First-principles data

Compound & Symmetry & Theory & Theoretical density [g cm⁻³] & Mean distance to the closest neighbouring atom [angstrom] & a-axis length [angstrom] & Unit-cell parameter c [angstrom] & Mean bond length between the Mg site and its 12 nearest neighbours [angstrom] \\
\hline
Hf$_{4}$MgC$_{2}$As & P$\bar{6}$m2, No. 187 & DFT-r2SCAN & 10.21 & 2.465 & 3.344 & 14.06 & 3.313 \\